First-principles data

## Pu2Rh3As (space group No. 166)
DFT-r2SCAN results
average Pu Bader charge: 1.17 e
average Rh Bader charge: -0.66 e
average As Bader charge: -0.37 e

## CsAlSi (space group No. 129)
r²SCAN+rVV10 results
Cs 5p orbital occupancy per atom: 5.9
occupied Cs 5p band centre relative to EF: -10.20 eV
Al 3p orbital occupancy per atom: 1.9
occupied Al 3p band centre relative to EF: -4.30 eV
Si 3p orbital occupancy per atom: 3.4
occupied Si 3p band centre relative to EF: -2.10 eV